Simulation summary

Compound & Space group & Method & zz component of the Cu electric-field-gradient tensor in its principal axis system [×10²¹ V/m²] & Electric field gradient asymmetry η at the copper nucleus & Absolute value of the nuclear quadrupole coupling constant of copper [MHz] & Highest nuclear quadrupole resonance frequency of copper [MHz] \\
\hline
Zr8Cu & I4/mmm, no. 139 & r²SCAN & -0.10 & 0.00 & 0.550 & 0.275 \\